| Compound | Symmetry | Functional | Energy of formation [eV per atom] |
|---|---|---|---|
| monoclinic La<sub>2</sub>C<sub>2</sub>N<sub>4</sub>O | C2/c | DFT (r2SCAN) | -1.5 |